Q: What does DFT (PBEsol) give for In2AlGaO6 in Cm?
A: The minimum distance from O to its nearest neighbors is 1.767 Å and the d_max from O to its first coordination shell is 1.871 Å.

Task: estimate the DFT-LDA result for NaTaS3 in Amm2.
Answer: calculated band-gap energy 0.00 eV